First-principles data

rVV10+U run on trigonal U3O8 in P-31m, trigonal (remark: doubtful) finished: DOS near E_F (about ±0.4 eV) = 0.279 states/eV per atom, spin polarization near the Fermi level = 90.86 %